DFT results

crystal & symmetry & case & functional & remark & lowest optical phonon frequency at Γ (imaginary shown as negative) [cm^-1] \\
\hline
Cu2SnSSe2 & Cmc2_1 & - & PBEsol & - & 41.31 \\
Nb5VMo2 & C2 & -4.5% strain applied along the [100] axis & PBEsol & - & 152.9 \\
KNaS & P63/mmc & - & PBEsol & doubtful & -64.06 \\
InGaAsP & P-4m2 & +0.75% strain applied along the [001] axis & HISS & - & 58.90 \\
Cd3HgS2Se2 & R3m & - & LDA & - & 22.11 \\
In2Ga2S3Se & R3m & +2% (0001) biaxial strain, out-of-plane dimension fixed & rVV10 & - & 18.62 \\
Pb2ZrTiO6 & Cm & -4.5% biaxial strain in the (010) plane, other dimensions held & HISS & - & 30.99 \\
δ-Al3Ni2 & - & - & HISS & - & 213.1 \\
Li2CdSnBr6 & R3 & (10-10) biaxial strain, ε = +1.5% & MACE-MPA-0 (machine-learned potential) & - & 37.02 \\
HfNH & F-43m & - & HSE06 & doubtful & 388.2 \\
Zn4As2IBr & I-4 & (100) biaxial strain, ε = -0.8% & PBEsol & - & 37.55 \\
VNi6In & P4/mmm & - & PET-OMat-S (machine-learned potential) & - & 112.7 \\